{"compound": "Bi2Pt", "space_group": "P31m, trigonal", "system": "-4.5% biaxial strain in the (0001) plane, other dimensions held", "method": "DFT (PBE)", "N(E) within ~0.2 eV of EF [states/eV per atom]": 0.336}
{"compound": "InBNAs", "space_group": "R3m, rhombohedral", "system": "at 2 GPa", "method": "DFT-LDA", "N(E) within ~0.2 eV of EF [states/eV per atom]": 0.174}
{"compound": "MoReSe4", "space_group": "P-6m2", "method": "MS2", "N(E) within ~0.2 eV of EF [states/eV per atom]": 0.608, "maximum atom-resolved spin moment [Bohr magnetons]": 0.022}
{"compound": "ZrHf4N5", "space_group": "R-3m, rhombohedral", "method": "DFT (PBEsol)", "N(E) within ~0.2 eV of EF [states/eV per atom]": 0.328}